Calculated properties

monoclinic AlGaIn₄S₃Se₃ (space group Cm, no. 8) by DFT (LDA) → direction-averaged hole mass mh (harmonic mean) 0.380 mₑ
orthorhombic ordered Sn₀.₂₅Ge₀.₂₅Si₀.₅O₂ (space group Imm2, no. 44), under biaxial strain of +2% in the (001) plane by DFT-PBEsol → direction-averaged hole mass mh (harmonic mean) 1.404 mₑ, strain energy per atom 7.685 meV atom⁻¹, average in-plane stress (σxx + σyy)/2 (tensile > 0) 6.710 GPa
trigonal ordered In₀.₂₅Ga₀.₇₅Se₀.₇₅S₀.₂₅ (space group P3m1, no. 156), pressure: 2 GPa by LDA+SOC → direction-averaged hole mass mh (harmonic mean) 0.216 mₑ
tetragonal ordered In₀.₂₅Ga₀.₂₅Al₀.₅P (space group P4̄m2, no. 115) by DFT-PBE → direction-averaged hole mass mh (harmonic mean) 0.264 mₑ
tetragonal Ba₂O₆SnTi (space group P4/mmm, no. 123), under biaxial strain of -1% in the (001) plane by DFT-PBE (remark: doubtful) → direction-averaged hole mass mh (harmonic mean) 1.335 mₑ
orthorhombic AlB₇N₈ (space group Pmm2, no. 25) by r2SCAN+D3(BJ) (remark: doubtful) → direction-averaged hole mass mh (harmonic mean) 1.267 mₑ
rhombohedral ordered Ga₀.₅Al₁.₅O₃ (space group R3, no. 146) by PBE+D3(BJ) → direction-averaged hole mass mh (harmonic mean) 1.879 mₑ
GeSi2N4 (space group P21/m), +1% biaxial strain in the (010) plane by DFT-PBEsol → direction-averaged hole mass mh (harmonic mean) 1.208 mₑ